HSE06 hybrid DFT gives In1 Mg1 Ru1 in Amm2, No. 38 ((001)-plane biaxial strain: -1.2%) (remark: doubtful: the average over energy may be far from the value at the Fermi level itself, and can even change the other way) an average DOS within approximately ±0.2 eV of the Fermi level of 0.286 states/eV per atom.

DFT-LDA predicts that Ba2 Cu1 O3 in Immm, No. 71 (uniaxially strained by +2.4% along [010]) has an average DOS within approximately ±0.2 eV of the Fermi level of 0.119 states/eV per atom.

r2SCAN meta-GGA gives Ag1 Ga5 In1 in P4/mmm, No. 123 ((110)-plane biaxial strain: +1.2%) an average DOS within approximately ±0.2 eV of the Fermi level of 0.352 states/eV per atom and an average in-plane stress (tensile positive) of -0.309 GPa.

HSE06 hybrid DFT predicts that Co1 Ir4 Zn1 in P4/mmm, No. 123 has an average DOS within approximately ±0.2 eV of the Fermi level of 0.523 states/eV per atom, a DOS spin polarization near E_F of 3.11 % and a maximum site-projected spin moment of 2.174 μ_B.